DFT results

PBEsol (partly with r2SCAN force constants) + T-matrix and Boltzmann transport predicts that a Nb_Zn center in wurtzite zinc(II) oxide (space group P63mc, #186) (q = +3, defect density 1×10²⁰ cm⁻³, without phonon-carrier scattering, orientational average) (remark: the same calculation in r2SCAN missed its lab check on dopants that give free carriers; the defect's scattering is probably a little low; the change in the bonds probably reaches beyond the atoms calculated) has a phonon heat conductivity at a temperature of 200 K of 33.2 W/m-K, a phonon heat conductivity at a temperature of 400 K of 18.5 W/m-K and a phonon heat conductivity at a temperature of 600 K of 12.7 W/m-K.
LC-ωPBE-D3(BJ)/SMD//B3LYP-D4 gives Si-Si scission by H2O(l) (Si model cluster: SiH(SiH3)(OH)-SiH3) (associative pathway in pure water, 3 extra explicit H2O) (remark: this method missed its lab check) a largest free energy barrier at 25 °C measured from the reactants or any preceding minimum of 114.8 kJ/mol and a log10 of the per-bond transition state theory rate in s⁻¹ at 25 °C in pure H2O of -7.3.
LDA on r2SCAN+rVV10 geometries gives a free-standing (111) film of 2 cation layers cut from polar orthorhombic (Pca21) HfO2 (polar axis c, with 4 H2O taken up on each face and 1 × (H⁺ taken off on the positive face and H⁺ added on the negative face) per 45 Å² cell) (remark: not checked against measurements) a surface energy per unit area (mean of both faces, relative to the crystal and free H2O at 0 K) of -0.7 J/m², a formation energy relative to monoclinic P21/c bulk and gas-phase H2O at 0 K of -456.4 meV per cation, a parent-crystal ΔE vs. bulk monoclinic (P21/c) of 48.6 meV per cation and a total adsorption energy E_ads of H2O per cell, referenced to the clean film (negative = exothermic) of -12.594 eV.
RPBE gives a single Ir adatom on a clean TiN(111) slab terminated by Ti (remark: the same calculation in r2SCAN+rVV10 missed its lab check on metal adatoms; the program warned about an electronic state; the slab's magnetism may be an artefact) an Eb of the adatom relative to the free atom (negative = bound) of -7.228 eV.
r2SCAN+rVV10 predicts that the reaction Si-O + HF → Si-F + H-O of one molecule with one Si-O bond in Si30C10O55H30 model of organosilicate glass (SiCOH) with a methyl-to-silicon ratio of 1:3 (via the lowest-energy TS located among the bonds studied) (remark: barely checked against measurements; the glass is a bond-switching model; probably about 0.2 eV too low, to judge by coupled cluster on molecules) has an E_act with respect to the molecule's most favorable state next to the bond of 0.93 eV.
PBEsol gives D03 Mg3La a unit-cell parameter a of 7.430 Å. Experiment gives it a = 7.48 Å (BiF3 type (D03)).
LAK on r2SCAN geometries gives an O atom (neighbours Ga at 1.84 Å (which has 4 O), Ga at 1.92 Å (4 O), In at 2.09 Å (5 O); 2.4 Å from the defect) at an O vacancy (charge +2; the missing O was bonded to 2 In and 1 Ga; nearest metals In at 2.2 Å, In at 2.2 Å, Ga at 2.3 Å, Ga at 3.5 Å and Ga at 3.5 Å) in amorphous In-Ga oxide (In:Ga = 1:1) (remark: such values missed their lab check; a learned potential made the glass) a ¹⁷O QCC (C_Q) of 5.95 MHz and an EFG tensor asymmetry of 0.39.
optB88-vdW//rev-vdW-DF2 gives Ni(CH2CHCH2)2 adsorbed on Si-terminated NiSi2(111) (remark: the same calculation in rev-vdW-DF2 missed its lab check) an adsorption energy E_ads (negative = bound) of -2.99 eV and an E_form (ref. Ni(s), CH4(g), H2(g)) of 4.28 eV.
r2SCAN+rVV10 with PBEsol's Born charges and ε∞ gives LaScO3 perovskite ((001) thin film, -3% in-plane biaxial strain, P21/m, pseudocubic setting with a ≤ b, single domain, clamped cell, 0 K) (remark: not checked against measurements) an out-of-plane dielectric constant between fields of ±1 MV/cm of 34.0, an out-of-plane induced polarization at 1 MV/cm of 2.92 μC/cm² and a stored energy density at an out-of-plane field of 1 MV/cm of 1.46 J/cm³.
r2SCAN + SOC + Boltzmann transport with a constant mean free path gives Ir3ZrB4 (space group P63/m, #176) (cell and coordinates from the r²SCAN meta-GGA) (remark: the same calculation in r2SCAN missed its lab check; so anisotropic that a polycrystal's value can lie far from the mean) an initial slope dρ_H/dB of the ordinary Hall resistivity for B ∥ a at 295 K (negative if electron-like) of -6.78 ×10⁻¹⁰ m³/C, a low-field ordinary Hall coefficient RH at 295 K for B ∥ c of 2.14 ×10⁻¹⁰ m³/C and an ordinary Hall effect (OHE) coefficient averaged over orientations at 295 K (weak field, negative for electrons) of -3.81 ×10⁻¹⁰ m³/C.
r2SCAN+rVV10 predicts that a free-standing (101) film of 3 cation layers cut from tetragonal (P42/nmc) Hf0.5Zr0.5O2 (indexed on a 3.6 × 3.6 × 5.2 Å cell, Hf and Zr in alternate planes, bare) (remark: the same calculation in HSE06 missed its lab check; it may have no barrier to the lower form; only metastable; the k-mesh can miss a band edge) has an ionisation potential from the bulk valence band maximum at the higher-vacuum-level face of 7.68 eV and a bulk-referenced IP of the surface with the lower vacuum energy of 7.64 eV.
r²SCAN gives interstitial H near the interface of amorphous ZrO2 on amorphous Al2O3 (5.8 Å into the amorphous ZrO2 from interface 2, bonded to 1 O at charge +1, bonded to 2 Zr at charge -1, Fermi level at the VBM of amorphous ZrO2, against H2 molecules) (remark: one site in one model; not checked against measurements) an E_f (q = +1) of -2.77 eV and an E_f (q = -1) of 3.52 eV.
PBEsol predicts that a Cu_Co center in hcp cobalt (space group P63/mmc, #194) (remark: the same calculation in RPBE missed its lab check) has a V_rel of 0.9 Å³, a slope of the defect formation energy versus biaxial strain in the (001) plane (tensile positive) of -19 meV/% and a strain derivative of the defect formation energy under uniaxial tension along [100] of -6 meV/%.
r2SCAN ΔSCF on r2SCAN+rVV10 geometries gives a C atom (bonded to H, 2 C and Co; one of 5 alike) of intact adsorbed CoCp(CO)2 on Ru(0001), with a quarter layer of O in hcp hollows (2×2) (coverage 0.99 per nm²) (remark: its lab check passed, but had no case like this) a binding energy of the C 1s photoemission line (zero at the Fermi level, calibrated using one measured line) of 284.51 eV.
transition-state theory on optB88-vdW//r2SCAN+rVV10 predicts that the reaction O-H* + MoCl5 → O-MoCl4* + HCl at a full inhibitor layer of aniline (bound by aniline + OH* → C6H6N* + H2O; 4.2 per nm²), less one molecule per cell, on Cu2O(100) with 5.6 bridging OH per nm² (a model of copper's native oxide) (1.43 nm² cell, gas at 10 Pa) (remark: not checked against measurements; an unconfirmed saddle; the adsorbed precursor is ionized, so this holds only at about one per cell; with estimated vibrations) has a log10 of the site-normalized net reaction rate in s⁻¹ at 250 °C, with competing channels neglected of 0.4, a log10 of the site-normalized net reaction rate in s⁻¹ at 400 °C, with competing channels neglected of 2.6 and a log10 of the site-normalized net reaction rate in s⁻¹ at 550 °C, with competing channels neglected of 2.3.
rev-vdW-DF2//r2SCAN+rVV10 predicts that the reaction O-H* + Ru(EtCp)2 → O-Ru(EtCp)* + EtCpH (Ru(EtCp)2 = bis(ethylcyclopentadienyl)ruthenium) at a full inhibitor layer of acetic acid (bound by AcOH + OH* → C2H3O2* + H2O; 3.4 per nm²), less one molecule per cell, on native oxide of tungsten, modeled as amorphous WO3 with 4.1 OH per nm² (1.46 nm² surface unit cell) (remark: not checked against measurements; one patch of a glass that a learned potential made; the separated products may be too high) has an overall reaction energy, separated reactants to separated products of 1.13 eV.